According to the Bethe-Salpeter equation (on r2SCAN's bands), Pr$_2$O$_2$Se (space group No. 164) has a BSE binding energy of the lowest singlet exciton of 0.256 eV, a ΔE$_{ST}$ of 28.5 meV and an energy of the first non-dark singlet exciton relative to the lowest singlet of 0.000 meV.
According to the Bethe-Salpeter equation (on r2SCAN's bands), SrAl4O7 (space group C2/c) has a BSE binding energy of the lowest singlet exciton of 0.732 eV, a polarization-maximized oscillator strength of the lowest bright excitonic transition of 1.0 per nm³, a total oscillator strength of the first bright excitonic transition of 0.34 per nm³, an energy of the first non-dark singlet exciton relative to the lowest singlet of 0.000 meV and an energy of the first bright exciton relative to the lowest singlet exciton of 0.000 meV.
According to the Bethe-Salpeter equation (on r2SCAN's bands), ZrP2O6F2 (space group P-3m1) has a BSE binding energy of the lowest singlet exciton of 1.530 eV, a ΔE$_{ST}$ of 36.5 meV, a polarization-maximized oscillator strength of the lowest bright excitonic transition of 1.38 per nm³, a total oscillator strength of the first bright excitonic transition of 0.92 per nm³, an energy of the first non-dark singlet exciton relative to the lowest singlet of 563 meV and an energy of the first bright exciton relative to the lowest singlet exciton of 563 meV.
According to the Bethe-Salpeter equation (on r2SCAN's bands), Pb$_2$ZrTiO$_6$ (space group No. 99) has a BSE binding energy of the lowest singlet exciton of 0.409 eV, a ΔE$_{ST}$ of 36.0 meV, a polarization-maximized oscillator strength of the lowest bright excitonic transition of 0.4 per nm³, a total oscillator strength of the first bright excitonic transition of 0.24 per nm³, an energy of the first non-dark singlet exciton relative to the lowest singlet of 0.000 meV and an energy of the first bright exciton relative to the lowest singlet exciton of 265 meV.
According to the Bethe-Salpeter equation (on r2SCAN's bands), LiNbO3-type MgSnO$_3$ (gap: G0W0) has a BSE binding energy of the lowest singlet exciton of 0.327 eV, an energy of the first bright exciton relative to the lowest singlet exciton of 0.000 meV, an energy of the first non-dark singlet exciton relative to the lowest singlet of 0.000 meV, a total oscillator strength of the first bright excitonic transition of 0.51 per nm³ and a polarization-maximized oscillator strength of the lowest bright excitonic transition of 0.8 per nm³.
According to the Bethe-Salpeter equation (on r2SCAN's bands), Li$_2$Ti$_3$O$_7$ (space group No. 11) has a BSE binding energy of the lowest singlet exciton of 0.870 eV, a polarization-maximized oscillator strength of the lowest bright excitonic transition of 1.21 per nm³, a total oscillator strength of the first bright excitonic transition of 0.40 per nm³, an energy of the first non-dark singlet exciton relative to the lowest singlet of 2 meV and an energy of the first bright exciton relative to the lowest singlet exciton of 2 meV.
At the the Bethe-Salpeter equation (on r2SCAN's bands) level, Na2AsTe2 (space group P212121) shows a BSE binding energy of the lowest singlet exciton of 0.252 eV, a ΔE$_{ST}$ of 98.5 meV, a polarization-maximized oscillator strength of the lowest bright excitonic transition of 1.0 per nm³, a total oscillator strength of the first bright excitonic transition of 0.34 per nm³, an energy of the first non-dark singlet exciton relative to the lowest singlet of 0.000 meV and an energy of the first bright exciton relative to the lowest singlet exciton of 0.000 meV.
At the the Bethe-Salpeter equation (on r2SCAN's bands) level, Sc$_4$Ga$_4$O$_{11}$ (space group No. 1) shows a BSE binding energy of the lowest singlet exciton of 0.442 eV, a ΔE$_{ST}$ of 389.5 meV, a polarization-maximized oscillator strength of the lowest bright excitonic transition of 3.7 per nm³, a total oscillator strength of the first bright excitonic transition of 1.22 per nm³, an energy of the first non-dark singlet exciton relative to the lowest singlet of 0.000 meV and an energy of the first bright exciton relative to the lowest singlet exciton of 0.000 meV.
At the the Bethe-Salpeter equation (on r2SCAN's bands) level, In$_2$TeO$_6$ (space group No. 150) shows a BSE binding energy of the lowest singlet exciton of 0.224 eV and an energy of the first non-dark singlet exciton relative to the lowest singlet of 76 meV.
According to the Bethe-Salpeter equation (on r2SCAN's bands), RbYP$_4$O$_{12}$ (space group No. 15) has a BSE binding energy of the lowest singlet exciton of 1.084 eV, a ΔE$_{ST}$ of 63.1 meV and an energy of the first non-dark singlet exciton relative to the lowest singlet of 38 meV.
At the the Bethe-Salpeter equation (on r2SCAN's bands) level, Y3InO6 (space group R-3) shows a BSE binding energy of the lowest singlet exciton of 0.425 eV, a ΔE$_{ST}$ of 165.0 meV, a polarization-maximized oscillator strength of the lowest bright excitonic transition of 2.2 per nm³, a total oscillator strength of the first bright excitonic transition of 1.466 per nm³, an energy of the first non-dark singlet exciton relative to the lowest singlet of 77 meV and an energy of the first bright exciton relative to the lowest singlet exciton of 77 meV.
At the the Bethe-Salpeter equation (on r2SCAN's bands) level, Tl$_3$NbS$_4$ (space group No. 217) shows a BSE binding energy of the lowest singlet exciton of 0.214 eV, a ΔE$_{ST}$ of 186.5 meV, a polarization-maximized oscillator strength of the lowest bright excitonic transition of 0.8 per nm³, a total oscillator strength of the first bright excitonic transition of 0.80 per nm³, an energy of the first non-dark singlet exciton relative to the lowest singlet of 0.000 meV and an energy of the first bright exciton relative to the lowest singlet exciton of 0.000 meV.
At the the Bethe-Salpeter equation (on r2SCAN's bands) level, CaTe$_3$O$_8$ (space group No. 15) shows a BSE binding energy of the lowest singlet exciton of 0.521 eV, a ΔE$_{ST}$ of 228.9 meV, a polarization-maximized oscillator strength of the lowest bright excitonic transition of 3.8 per nm³, a total oscillator strength of the first bright excitonic transition of 1.28 per nm³, an energy of the first non-dark singlet exciton relative to the lowest singlet of 134 meV and an energy of the first bright exciton relative to the lowest singlet exciton of 219 meV.
According to the Bethe-Salpeter equation (on r2SCAN's bands), AuSeO3 (space group P-1) has a BSE binding energy of the lowest singlet exciton of 0.750 eV, a ΔE$_{ST}$ of 272.2 meV, a polarization-maximized oscillator strength of the lowest bright excitonic transition of 0.4 per nm³, a total oscillator strength of the first bright excitonic transition of 0.13 per nm³, an energy of the first non-dark singlet exciton relative to the lowest singlet of 159 meV and an energy of the first bright exciton relative to the lowest singlet exciton of 291 meV.
At the the Bethe-Salpeter equation (on r2SCAN's bands) level, Ag$_2$TiTeO$_6$ (space group No. 146) shows a BSE binding energy of the lowest singlet exciton of 0.266 eV and an energy of the first non-dark singlet exciton relative to the lowest singlet of 0.000 meV.
At the the Bethe-Salpeter equation (on r2SCAN's bands) level, Sc$_4$In$_2$O$_9$ (space group No. 2) (gap: G0W0) shows a BSE binding energy of the lowest singlet exciton of 0.393 eV, an energy of the first bright exciton relative to the lowest singlet exciton of 78 meV, an energy of the first non-dark singlet exciton relative to the lowest singlet of 78 meV, a total oscillator strength of the first bright excitonic transition of 0.264 per nm³, a polarization-maximized oscillator strength of the lowest bright excitonic transition of 0.8 per nm³ and a ΔE$_{ST}$ of 57.9 meV.